## polar orthorhombic (Pca21) Hf0.5Zr0.5O2 with Ba on 6.25% of the cation sites and compensating vacancies on 3.12% of the O sites, stress-free, one quasi-random Hf15Zr15Ba2O62 cell, uniform polarization reversal with oxygen crossing the cation planes, through Pbcm
HSE06 on r2SCAN+rVV10 geometries results
remark: not checked against measurements
switching barrier: 147.3 meV per formula unit

## wz-ZnO with a cation-site Mg concentration of 50%, zero pressure, single Zn24Mg24O48 SQS realization, lowest switching path found with all atoms free to move independently, 48 f.u.
LDA results
remark: not checked against measurements; its saddle is one of uniform reversal
switching barrier: 31.6 meV per formula unit

## Hf0.5Zr0.5O2, polar orthorhombic Pca21 structure, O sublattice 1.56% vacant with no charge compensation, σ = 0, one Hf16Zr16O63 SQS supercell, coherent polarization reversal with polar/spacer layer exchange
HSE06 on r2SCAN+rVV10 geometries results
remark: not checked against measurements
switching barrier: 58.2 meV per formula unit

## polar orthorhombic (Pca21) Hf0.5Zr0.5O2 with Gd on 3.12% of the cation sites and Ta on 3.12% of the cation sites, σ = 0, Hf15Zr15GdTaO64 SQS (one configuration), homogeneous P reversal through Pbcm, O anions traversing the metal planes
r2SCAN+rVV10 results
remark: not checked against measurements
switching barrier: 145.7 meV per formula unit
energy of the reversed state relative to the start, with the dopants left in place: 0.7 meV per formula unit
spontaneous polarization (half the charge switched along c): 67.1 μC/cm²

## wurtzite AlN with B on 25% of the cation sites, with the dopants confined to every second basal plane, stress-free, Al36B12N48 cell, uniform polarization reversal through the layered hexagonal structure
HSE06 on r2SCAN+rVV10 geometries results
remark: not checked against measurements
switching barrier: 351.3 meV per formula unit

## wurtzite AlN with 4.17% Zn and 4.17% Ti on the cation sublattice, zero pressure, single Al44Zn2Ti2N48 SQS realization, lowest switching path found with all atoms free to move independently, 48 f.u.
PBEsol results
remark: not checked against measurements
switching barrier: 85.1 meV per formula unit

## polar orthorhombic Hf0.5Zr0.5O2 with Te substituting for 12.5% of the cations, zero pressure, single Hf14Zr14Te4O64 SQS realization, lowest switching path found with all atoms free to move independently, 32 f.u.
PBEsol results
remark: not checked against measurements
switching barrier: 54.4 meV per formula unit

## polar orthorhombic Hf0.5Zr0.5O2 with Ti substituting for 6.25% of the cations, ε = +1% (biaxial), (111) film, Hf15Zr15Ti2O64 SQS supercell, uniform P reversal, oxygen moving across the cation planes via a Pbcm structure
r2SCAN+rVV10 results
remark: not checked against measurements
switching barrier: 147.5 meV per formula unit
energy of the reversed state relative to the start, with the dopants left in place: 1.9 meV per formula unit
spontaneous polarization (half the charge switched along c): 70.9 μC/cm²
spontaneous polarization (normal to the film): 40.9 μC/cm²